At the MS2 level, cubic TlCuPtMg in F-43m (remark: doubtful: it includes the strain energy of another functional's geometry) shows a formation energy per atom of -0.20 eV per atom.